At the HISS level, carbon interstitial close to the amorphous HfO2/amorphous In3GaZn2O8 interface (0.9 Å into the amorphous In3GaZn2O8 from interface 2, bonded to 3 O at charge +4, bonded to 1 In + 2 O at charge +2) (remark: one site in one model; one charge is only metastable; the glass itself may hold the carrier; includes a wider rearrangement of the stack; not converged with the cell's size; its depth differs with its charge; the same calculation in HSE06 missed its lab check) shows a (+4/+2) charge transition level above the a-In3GaZn2O8 VBM of 3.64 eV.